First-principles data

## PtSSe/HfSe₂ van der Waals heterostructure
HSE06 with r2SCAN's spin-orbit shift results
calculated energy gap of the bottom layer: 1.132 eV
calculated energy gap of the top layer: 2.111 eV

## WSTe/WS₂ van der Waals heterostructure
HSE06 with r2SCAN's spin-orbit shift results
calculated energy gap of the bottom layer: 2.044 eV
calculated energy gap of the top layer: 1.649 eV

## GeSe/ZrNI van der Waals heterostructure
HSE06 with r2SCAN's spin-orbit shift results
calculated energy gap of the bottom layer: 1.168 eV
calculated energy gap of the top layer: 1.819 eV

## MoₓW₁₋ₓTe₂ (x = 0.25)/MoTeS van der Waals heterostructure
HSE06 with r2SCAN's spin-orbit shift results
remark: unreliable, as it has next to no gap
calculated energy gap of the bottom layer: 1.490 eV
calculated energy gap of the top layer: 1.223 eV

## WSTe/MoSeS van der Waals heterostructure
HSE06 with r2SCAN's spin-orbit shift results
remark: unreliable, as it has next to no gap
calculated energy gap of the bottom layer: 1.938 eV
calculated energy gap of the top layer: 1.649 eV

## HfSeS on Mo0.5W0.5Se2
HSE06 with r2SCAN's spin-orbit shift results
calculated energy gap of the bottom layer: 1.759 eV
calculated energy gap of the top layer: 1.411 eV

## ZrSSe/SnS van der Waals heterostructure
HSE06 with r2SCAN's spin-orbit shift results
remark: unreliable, as it has next to no gap
calculated energy gap of the bottom layer: 2.126 eV
calculated energy gap of the top layer: 1.376 eV

## SnSb₂Te₄/SnSe₂ van der Waals heterostructure
HSE06 with r2SCAN's spin-orbit shift results
remark: unreliable, as it has next to no gap
calculated energy gap of the bottom layer: 1.452 eV
calculated energy gap of the top layer: 0.585 eV

## In2Se3-oct on phosphorene
HSE06 with r2SCAN's spin-orbit shift results
remark: unreliable, as it has next to no gap
calculated energy gap of the bottom layer: 1.554 eV
calculated energy gap of the top layer: 1.504 eV

## WSTe on phosphorene
HSE06 with r2SCAN's spin-orbit shift results
calculated energy gap of the bottom layer: 1.554 eV
calculated energy gap of the top layer: 1.649 eV

## PtSeS/MoTeSe van der Waals heterostructure
HSE06 with r2SCAN's spin-orbit shift results
calculated energy gap of the bottom layer: 1.592 eV
calculated energy gap of the top layer: 2.111 eV

## MoSe₂/antimonene van der Waals heterostructure
HSE06 with r2SCAN's spin-orbit shift results
calculated energy gap of the bottom layer: 1.466 eV
calculated energy gap of the top layer: 1.795 eV

## MoSe₂/MoS₂ van der Waals heterostructure
HSE06 with r2SCAN's spin-orbit shift results
calculated energy gap of the bottom layer: 2.074 eV
calculated energy gap of the top layer: 1.795 eV

## PtSSe on MoTe2
HSE06 with r2SCAN's spin-orbit shift results
calculated energy gap of the bottom layer: 1.367 eV
calculated energy gap of the top layer: 2.111 eV

## HfNI on In2Se3-tet
HSE06 with r2SCAN's spin-orbit shift results
calculated energy gap of the bottom layer: 1.504 eV
calculated energy gap of the top layer: 1.367 eV

## MoₓW₁₋ₓS₂ (x = 0.75)/MoSi₂N₄ van der Waals heterostructure
HSE06 with r2SCAN's spin-orbit shift results
calculated energy gap of the bottom layer: 2.396 eV
calculated energy gap of the top layer: 2.064 eV

## SbI3 on GaSe
HSE06 with r2SCAN's spin-orbit shift results
calculated energy gap of the bottom layer: 2.983 eV
calculated energy gap of the top layer: 2.416 eV

## WSSe on HfSe2
HSE06 with r2SCAN's spin-orbit shift results
calculated energy gap of the bottom layer: 1.132 eV
calculated energy gap of the top layer: 1.904 eV

## SnS2 on PtS2
HSE06 with r2SCAN's spin-orbit shift results
calculated energy gap of the bottom layer: 2.621 eV
calculated energy gap of the top layer: 2.457 eV

## MoTeSe/MoSSe van der Waals heterostructure
HSE06 with r2SCAN's spin-orbit shift results
calculated energy gap of the bottom layer: 1.938 eV
calculated energy gap of the top layer: 1.592 eV

## WSeS/PtTe₂ van der Waals heterostructure
HSE06 with r2SCAN's spin-orbit shift results
calculated energy gap of the bottom layer: 0.646 eV
calculated energy gap of the top layer: 1.904 eV

## SnSb₂Te₄/In2Se3-oct van der Waals heterostructure
HSE06 with r2SCAN's spin-orbit shift results
remark: unreliable, as it has next to no gap
calculated energy gap of the bottom layer: 1.504 eV
calculated energy gap of the top layer: 0.585 eV

## PtSSe on WSi2N4
HSE06 with r2SCAN's spin-orbit shift results
calculated energy gap of the bottom layer: 2.730 eV
calculated energy gap of the top layer: 2.111 eV

## In2Se3-tet/MoSSe van der Waals heterostructure
HSE06 with r2SCAN's spin-orbit shift results
calculated energy gap of the bottom layer: 1.938 eV
calculated energy gap of the top layer: 1.504 eV

## MoₓW₁₋ₓS₂ (x = 0.5)/WSi₂N₄ van der Waals heterostructure
HSE06 with r2SCAN's spin-orbit shift results
calculated energy gap of the bottom layer: 2.730 eV
calculated energy gap of the top layer: 2.051 eV

## GaGeTe/PtSeS van der Waals heterostructure
HSE06 with r2SCAN's spin-orbit shift results
calculated energy gap of the bottom layer: 2.111 eV
calculated energy gap of the top layer: 1.585 eV

## MoSTe/GaSe van der Waals heterostructure
HSE06 with r2SCAN's spin-orbit shift results
calculated energy gap of the bottom layer: 2.983 eV
calculated energy gap of the top layer: 1.490 eV

## HgI₂/In2Se3-oct van der Waals heterostructure
HSE06 with r2SCAN's spin-orbit shift results
calculated energy gap of the bottom layer: 1.504 eV
calculated energy gap of the top layer: 2.560 eV

## MoₓW₁₋ₓSe₂ (x = 0.25)/WSSe van der Waals heterostructure
HSE06 with r2SCAN's spin-orbit shift results
calculated energy gap of the bottom layer: 1.904 eV
calculated energy gap of the top layer: 1.741 eV

## MoTe₂/WSi₂N₄ van der Waals heterostructure
HSE06 with r2SCAN's spin-orbit shift results
calculated energy gap of the bottom layer: 2.730 eV
calculated energy gap of the top layer: 1.367 eV

## MoSi₂N₄/MoₓW₁₋ₓTe₂ (x = 0.25) van der Waals heterostructure
HSE06 with r2SCAN's spin-orbit shift results
calculated energy gap of the bottom layer: 1.223 eV
calculated energy gap of the top layer: 2.396 eV

## SnSe2 on Mo0.25W0.75Te2
HSE06 with r2SCAN's spin-orbit shift results
remark: unreliable, as it has next to no gap
calculated energy gap of the bottom layer: 1.223 eV
calculated energy gap of the top layer: 1.452 eV